First-principles data

Calculations on Th at the coincidence-site interface joining Ir(111) to TiN(001) (A = 1.02 nm² per solute, coincidence lattice of 16:11 surface meshes, azimuthal rotation 4.3°, TiN strained by 3.6% and 0.3%) with RPBE (remark: the same calculation in r2SCAN missed its lab check; an idealized interface, with no sites tried inside the TiN) yield a Rice-Wang change in work of separation per solute atom, solute on the TiN fracture surface (negative if embrittling) of 3.32 eV.
With r²SCAN+rVV10, we obtain for SF₄ on the bare ruthenium (0001) surface (molecular adsorption, coverage 0.99 nm⁻²) (remark: this method missed its lab check; at best metastable, as a reacted form is lower in r2SCAN+rVV10) an E_slab+ads − E_slab − E_ads,free of -1.68 eV.
With r²SCAN, we obtain for planar-constrained hexagonal h-GaN with 8.33% of the cations replaced by Sc (εxx = εyy = +1% referred to the wurtzite phase's (0001) plane, one SQS realization, Ga₄₄Sc₄N₄₈) (remark: not checked against measurements) a lattice parameter a of 3.245 angstrom and a cell parameter c of 4.967 angstrom.
With a collision-limit estimate on r²SCAN-D4//PBE0-D3(BJ), we obtain for the gas-phase reaction Hf(MeCp)(OiPr)3 → Hf(MeCp)(OiPr)2 + OiPr (remark: not checked against measurements) an upper limit of log10 k∞ (k∞ in s⁻¹) at 200 °C of -29.9, an upper limit of log10 k∞ (k∞ in s⁻¹) at 300 °C of -21.2 and an upper limit of log10 k∞ (k∞ in s⁻¹) at 400 °C of -15.0.
Calculations on the band of the umbrella of CH3 bonded to C (3 modes per cell) at the reacting site after the step N-H* + Hf(NEtMe)4 → N-Hf(NEtMe)3* + HNEtMe on low-cristobalite SiO₂(101) (NH₂ coverage: 4.9 nm⁻²) (slab model with a cell area of 1.6 nm²) with r²SCAN+rVV10 (remark: not checked against measurements; one of several forms of this termination; the product may have lower forms) yield a surface-normal component of the infrared intensity per cell of 2.8 km/mol.
With r²SCAN, we obtain for an O atom (bonded to 1 Ga and 2 Zn at 1.80 to 2.03 Å) in amorphous multicomponent oxide with In, Ga and Zn cations in a mole ratio of 1:1:2 (defect-free quenched configuration #5) (remark: such values missed their lab check; a learned potential made the glass) a ¹⁷O quadrupole coupling constant (C_Q) of 4.65 MHz and an electric field gradient asymmetry parameter of 0.59.
With r²SCAN + T-matrix and Boltzmann transport, we obtain for tungsten substituting for boron in c-BN (charge state +1, 2 unpaired electrons, free-carrier scattering neglected, defect concentration 1 × 10²⁰ cm⁻³) (remark: this method missed its lab check on dopants that give free carriers; the defect's scattering is probably a little low; leaves out scattering by the defect's spin or reorientation) an average inverse relaxation time for phonon-defect scattering at 3 THz of 56 ns⁻¹, an average inverse relaxation time for phonon-defect scattering at 4 THz of 1000 ns⁻¹, an average inverse relaxation time for phonon-defect scattering at 6 THz of 48 ns⁻¹, an average inverse relaxation time for phonon-defect scattering at 8 THz of 46 ns⁻¹, an average inverse relaxation time for phonon-defect scattering at 12 THz of 82 ns⁻¹ and an average inverse relaxation time for phonon-defect scattering at 16 THz of 120 ns⁻¹.
With HSE06 on r²SCAN+rVV10 geometries, we obtain for cubic rocksalt (B1) GaN with zinc and zirconium substituting 16.7% and 16.7% of the cations, respectively (0 GPa, Ga₃₂Zn₈Zr₈N₄₈ quasirandom supercell, single configuration) (remark: the same calculation in r2SCAN+rVV10 missed its lab check) an energy relative to the wurtzite phase of 577.5 meV per formula unit.
With r²SCAN-D4//ωB97X-D3(BJ), we obtain for electron-impact dissociative attachment of SeCl(NCO) gas forming Se(NCO) and Cl⁻ (remark: not checked against measurements) a thermochemical reaction threshold ΔE(0 K) of -1.05 eV.
Calculations on the reaction CH2CH* → CH2C* + H* on Ni(111) with rev-vdW-DF2 yield a C–H distance in the transition state, breaking bond of 1.67 angstrom, an imaginary frequency of the transition state (magnitude, rigid slab) of 731 cm⁻¹, a net adsorbate charge at the transition state from Bader analysis of -0.41 e and a ZPE correction to the forward barrier of -0.10 eV.
Calculations on one Kr atom in hydrogenated amorphous silicon nitride (SiN:H) with 20% H (modelled as Si44N62H26) (at one cell's lowest site, centred 2.78 Å from the nearest atom of the undisturbed glass, closest contact Kr to H 2.79 Å, at rest) with r²SCAN+rVV10 (remark: the glass is a bond-switching model) yield a Bader topological charge of Kr of 0.00 e, a Δr_max of the host atoms of 0.03 angstrom and a strain energy stored in the glass of 0.00 eV.
With ωB97M-V//ωB97X-D3(BJ), we obtain for the reactant complex of the gas-phase reaction Al(CH3CH(CH3)O)(CH3)2 + HOSiH2OSiH2OH → Al(OSiH2OSiH2OH)(CH3)2 + CH3CH(CH3)OH (singlet; path: proton relay through the neighboring OH; second reactant: a molecular model of a pair of neighbouring silanols; surface modeled: silica) (remark: not checked against measurements) a ΔH_298 with respect to the isolated reactants of -113.6 kJ/mol.